Within DFT-r2SCAN, the (Ca_Ga–Mn_Ga) defect complex in gallium nitride GaN (in its lowest form at each charge) (remark: not checked against measurements) is found to have a transition level above valence band (0/-1) of 1.30 eV, a pressure coefficient of the transition level's height above the valence band (0/-1) of 13 meV/GPa and a pressure coefficient of the transition level's depth below the conduction band (0/-1) of 23 meV/GPa.
Within r2SCAN-D4//ωB97X-D3(BJ), the gas-phase formation of GeH3Cl and HCl from GeH2Cl2 and H2 by protonolysis (remark: the same calculation in ωB97M-V missed its lab check on activation energies) is found to have an activation enthalpy at 298 K (from separated reactants, singlet path) of 189.3 kJ/mol.
Within ωB97M-V/SMD//B3LYP-D4 with no outer waters, Ru(OH)4(H2O)2 + C6H8O7 = Ru(C6H5O7)(OH)(H2O)2 + 3 H2O (aqueous) (ligand, in any protonation state: citrate) (remark: not checked against measurements, and ωB97M-V/SMD's mean absolute error on binding constants is 9.3 log units) is found to have a log10 of the equilibrium constant at 25 °C of 15.3 and a standard Gibbs energy of reaction at 25 °C of -87.4 kJ/mol.
Within r2SCAN+rVV10, one N2 molecule in amorphous Si52N56H16 (a model of Si-rich SiN:H at 13 at.% H concentration) (at one cell's lowest site, centred 2.09 Å from the nearest atom of the undisturbed glass, closest contact N to H 2.23 Å, at rest) (remark: the glass is a bond-switching model; for the intact gas, which may also react with the glass) is found to have a Bader charge of the molecule of -0.07 e, a bond length in the molecule of 1.114 Å, a largest displacement of an atom of the glass of 0.61 Å and a strain energy of the glass of 0.18 eV.